First-principles data

At the HSE06 hybrid DFT level, HfNi₂Si₃ (P4̄m2, No. 115) shows a heat of formation of -0.47 eV per atom. According to rev-vdW-DF2, 2H-TaS₂ (under biaxial strain of +3% in the (0001) plane) has a density of electronic states g(E) within roughly 0.2 eV on either side of the Fermi level of 0.891 states/eV per atom, an elastic strain energy of 27.66 meV per atom and a ⟨σ_∥⟩ (tension positive) of 7.415 GPa. At the DFT (PBEsol) level, Na₄GaCl₅ (C2/m, No. 12) shows a static dielectric constant κ of 10.2. At the HSE06 hybrid DFT level, Cs3H2F (Immm) shows a calculated VBM–CBM gap of 3.74 eV. At the r2SCAN meta-GGA level, K5AuO2Se (P4/mmm) (on the lattice of K5AuO2Te) (remark: without LO-TO splitting) shows a highest Γ-point phonon frequency of 585 cm-1. At the MACE-MPA-0 (machine-learned potential) level, ScTiP (P4/nmm, No. 129) shows a Voigt–Reuss–Hill shear modulus of 73.17 GPa, a Young's modulus (Voigt–Reuss–Hill average) of 182.7 GPa, a C11 of 186.1 GPa, a C12 of 93.81 GPa, a C13 of 70.76 GPa and a C33 of 248.9 GPa. At the r2SCAN+SOC level, Zr₃MnO (Pm3̄m, No. 221) shows a total magnetic moment per atom of 0.56 Bohr magnetons per atom. At the DFT-LDA level, NbMo₃ (P4/mmm, No. 123) shows a heat of formation of -0.08 eV per atom. At the HSE06 hybrid DFT level, Sc₂PBi (P6₃/mmc, No. 194) (pressurized to 1.5 GPa) shows a volume of 22.1 A^3/atom. According to DFT (PBEsol), NiPt (Pm-3m) has a calculated VBM–CBM gap of 0.00 eV. Experiment gives Pt0.5Ni0.5 (alloy, disordered fcc, Fm-3m) a band gap of 0 eV (a metal, no gap). According to r2SCAN meta-GGA, In3Al2AsSb4 (R3m) (-1.5% biaxial strain in the (0001) plane) (remark: without LO-TO splitting) has a highest Γ-point phonon frequency of 355 cm-1. According to DFT (PBEsol), Hf₂TiAg (P4/mmm, No. 123) has a volume of 18.9 A^3/atom. At the PET-OMat-S (machine-learned potential) level, BeZnSi₂Sb₃P (P1, No. 1) shows a Voigt–Reuss–Hill shear modulus of 38.13 GPa, a Young's modulus (Voigt–Reuss–Hill average) of 94.57 GPa, an ω_max(Γ) of the simulation cell of 522.7 cm-1, a ΔE_mix vs. I4̄ BeZnSi₂P₄ and I4̄ BeZnSi₂Sb₄ of 27.15 meV per atom, a ν_H of 0.240 and a polycrystalline longitudinal sound velocity of 4.963 km s⁻¹. According to r2SCAN+D3(BJ), BiSbO₄ (I4₁/a, No. 88) has a harmonic mean of the directional hole effective masses of 1.438 mₑ. At the r2SCAN meta-GGA level, tetragonal YSi₂ ((001) biaxial strain, ε_∥ = +1.5%, ε_⊥ = 0) shows a calculated VBM–CBM gap of 0.00 eV. When unstrained YSi2 (phase not stated) is measured, the band gap is 0 eV (metallic, no gap). According to HISS, IrRhAl2 (Fm-3m) has a density of electronic states g(E) within roughly 0.2 eV on either side of the Fermi level of 0.180 states/eV per atom and an average band velocity magnitude at E_F of 5.989 10⁵ m/s. At the HSE06 hybrid DFT level, SrRu₂GeAs (I4mm, No. 107) (under biaxial strain of +3% in the (001) plane) shows a frequency of the lowest Γ-point optical mode (negative values denote imaginary frequencies) of 109.3 cm-1. At the DFT (PBEsol) level, CaGe (Cmcm, No. 63) shows a frequency of the lowest Γ-point optical mode (negative values denote imaginary frequencies) of 91.06 cm-1. At the DFT (PBEsol) level, YBO₂Se (Cmc2₁, No. 36) shows a static dielectric constant κ of 10.1. According to HSE06 hybrid DFT, Sn₂Sb₂Te₃Se₂ (Cm, No. 8) has a heat of formation of -0.18 eV per atom. At the DFT-LDA level, NaAgIn₂S₂Te₂ (C2, No. 5) (remark: doubtful: it includes the strain energy of another functional's geometry) shows a heat of formation of -0.50 eV per atom. At the r2SCAN+D3(BJ) level, NaLiZrF₆ (P312, No. 149) shows a volume of 12.2 A^3/atom. At the CHGNet 0.3.0 (machine-learned potential) level, Sn₂TiO₄ (P4₂/mbc, No. 135) shows a volume of 15.8 A^3/atom. At the HSE06 hybrid DFT level, ordered Cs₀.₅Rb₀.₅BiS₂ (C2, No. 5) (sheared by +1.2% between the [100] and [010] axes) shows a calculated lowest direct bandgap of 2.788 eV, an elastic strain energy of 0.101 meV per atom and a shear stress τ of 0.072 GPa. According to AK13, RaCaSe₂ (R3̄m, No. 166) has an average electronic part of the relative permittivity of 4.386, an orientationally averaged refractive index in the long-wavelength limit of 2.094 and a Δn (n_e − n_o) of 0.025. At the BEEF-vdW level, Pt₅Ge (C2/m, No. 12) shows a volume of 16.0 A^3/atom. At the MACE-MPA-0 (machine-learned potential) level, SrTi₂C₂ (I4/mmm, No. 139) shows a heat of formation of -0.19 eV per atom. According to SevenNet-l3i5 (machine-learned potential), WTi5C6 (P-6m2) has a volume of 10.5 A^3/atom. At the vdW-DF-C09 level, Ca2SF2 (P-3m1) shows a volume of 17.0 A^3/atom. At the GLLB-SC level, CaMgSe2 (R-3m) shows a calculated VBM–CBM gap of 4.47 eV. According to DFT (PBEsol), SrCo₂Pb₂ (I4/mmm, No. 139) has a density of electronic states g(E) within roughly 0.2 eV on either side of the Fermi level of 0.718 states/eV per atom, a Voigt–Reuss–Hill shear modulus of 23.83 GPa, a Young's modulus (Voigt–Reuss–Hill average) of 64.12 GPa, a C11 of 98.19 GPa, a C12 of 46.84 GPa and a C13 of 59.33 GPa. According to HSE06 hybrid DFT, In₄SnO₈ (C2/m, No. 12) (-2.4% strain applied along the [001] axis) has a calculated lowest direct bandgap of 2.750 eV.